clean (100) surface of germanium with p(2×2) ordering of buckled dimers, S atom (in F2S; bonded to 2 F, and to Ge of the surface) of reacted SF4 (split into F2S (on Ge) and 2 × F (on Ge)), θ = 0.78 nm⁻² / r2SCAN+rVV10 (remark: other products may be lower) / S-F bond distance 1.61 angstrom / sulfur–germanium bond distance to the surface 2.28 angstrom / height along the surface normal, measured from the adsorbate-free slab's topmost heavy atom 1.2 angstrom